Calculated properties

- tetragonal TiCo4Ga3 (I4/mmm): r2SCAN meta-GGA formation energy -0.34 eV per atom